DFT results

PET-OMat-S (machine-learned potential) gives Pt2Pd3Cu in P4/mmm (-0.8% uniaxial strain along [100]) an energy relative to the unstrained cell of 0.469 meV/atom and a uniaxial stress, positive in tension of -1.301 GPa.
MACE-MPA-0 (machine-learned potential) gives Hf2S in P63/mmc (-2.4% uniaxial strain along [1-100]) an energy relative to the unstrained cell of 6.822 meV/atom and a uniaxial stress, positive in tension of -4.459 GPa.
PET-OMAD-S (machine-learned potential) predicts that Ge4SeTe3 in Cm (-3.6% biaxial strain in the (001) plane, other dimensions held) has an energy relative to the unstrained cell of 19.69 meV/atom and a mean in-plane stress, positive in tension of -3.735 GPa.
PET-OMat-S (machine-learned potential) predicts that LiCd2InSe4 in I-42m (-3% biaxial strain in the (001) plane) has an energy relative to the unstrained cell of 6.614 meV/atom and a mean in-plane stress, positive in tension of -1.262 GPa.
PET-OMAD-S (machine-learned potential) predicts that Ti4GaC3 in P63/mmc (+2% biaxial strain in the (0001) plane) has an energy relative to the unstrained cell of 11.09 meV/atom and a mean in-plane stress, positive in tension of 7.413 GPa.
EAM (force field) gives Ta3Ti2W3 in Immm (+1.6% uniaxial strain along [001], other dimensions held) an energy relative to the unstrained cell of 4.115 meV/atom and a uniaxial stress, positive in tension of 4.761 GPa.
OFR2 predicts that Ru2BiO6 in P-31m (+3% biaxial strain in the (0001) plane, other dimensions held) has an energy relative to the unstrained cell of 26.14 meV/atom and a mean in-plane stress, positive in tension of 10.83 GPa.
PET-OMat-S (machine-learned potential) gives Ti4CoCu8Al3 in P4/mmm (+1.6% biaxial strain in the (001) plane) an energy relative to the unstrained cell of 0.998 meV/atom and a mean in-plane stress, positive in tension of 0.724 GPa.
SevenNet-0+D3(BJ) (machine-learned potential) gives C6H18N8O6S2 in P-1 (-1.2% biaxial strain in the (001) plane) an energy relative to the unstrained cell of 0.179 meV/atom and a mean in-plane stress, positive in tension of -0.306 GPa.
SevenNet-l3i5+D3(BJ) (machine-learned potential) predicts that CdSbO2F in P21/m (-1% uniaxial strain along [010]) has an energy relative to the unstrained cell of 0.415 meV/atom and a uniaxial stress, positive in tension of -0.846 GPa.
PET-OMat-S (machine-learned potential) gives Ba2MgAgAl4 in C2/m (+0.8% uniaxial strain along [010]) an energy relative to the unstrained cell of 0.272 meV/atom and a uniaxial stress, positive in tension of 0.390 GPa.
PET-OMat-S+D3(BJ) (machine-learned potential) predicts that Na2UO4 in Pbam (+3% shear strain between [010] and [100]) has an energy relative to the unstrained cell of 1.179 meV/atom and a shear stress of 0.912 GPa.
PET-MAD-S 1.6 (machine-learned potential) predicts that Cs2YScSe4 in P-3m1 (+3.6% biaxial strain in the (11-20) plane) has an energy relative to the unstrained cell of 20.23 meV/atom and a mean in-plane stress, positive in tension of 2.732 GPa.
PBEsol gives YbNi2As2 in I4/mmm (-1% biaxial strain in the (100) plane) an energy relative to the unstrained cell of 2.250 meV/atom and a mean in-plane stress, positive in tension of -2.358 GPa.
r2SCAN+D4+SOC predicts that Fr2ZnCdAs2 in P-6m2 (+0.5% biaxial strain in the (0001) plane) has an energy relative to the unstrained cell of 0.498 meV/atom and a mean in-plane stress, positive in tension of 0.478 GPa.
r2SCAN predicts that moganite (SiO2) (+1.6% biaxial strain in the (010) plane) has an energy relative to the unstrained cell of 1.117 meV/atom and a mean in-plane stress, positive in tension of 1.362 GPa.
Tersoff (force field) predicts that Si7C in Pm (+3% biaxial strain in the (100) plane, other dimensions held) has an energy relative to the unstrained cell of 25.41 meV/atom and a mean in-plane stress, positive in tension of 7.488 GPa.
PBEsol predicts that BaAs2O6 in C2/c (+0.75% uniaxial strain along [001]) has an energy relative to the unstrained cell of 0.263 meV/atom and a uniaxial stress, positive in tension of 0.947 GPa.
CHGNet 0.3.0 (machine-learned potential) gives brookite (TiO2) (-0.75% biaxial strain in the (001) plane) an energy relative to the unstrained cell of 0.884 meV/atom and a mean in-plane stress, positive in tension of -1.737 GPa.
PET-OMat-S (machine-learned potential) predicts that Co4RhNiAl6 in Imm2 (+0.5% uniaxial strain along [001]) has an energy relative to the unstrained cell of 0.210 meV/atom and a uniaxial stress, positive in tension of 1.112 GPa.
PET-OMat-S (machine-learned potential) predicts that HfCuIn in P-62m (+1.5% biaxial strain in the (0001) plane) has an energy relative to the unstrained cell of 3.651 meV/atom and a mean in-plane stress, positive in tension of 1.550 GPa.
PET-OMat-S (machine-learned potential) gives PdSn3 in Cmce (+2% biaxial strain in the (100) plane) an energy relative to the unstrained cell of 6.591 meV/atom and a mean in-plane stress, positive in tension of 2.084 GPa.
PET-OMAD-S (machine-learned potential) predicts that Hf3Ge2 in P4/mbm (+6.75% shear strain between [001] and [110]) has an energy relative to the unstrained cell of 24.12 meV/atom and a shear stress of 6.225 GPa.
PET-MAD-S 1.6 (machine-learned potential) gives YPd6Sb in P4/mmm (+2.4% uniaxial strain along [001]) an energy relative to the unstrained cell of 3.651 meV/atom and a uniaxial stress, positive in tension of 2.947 GPa.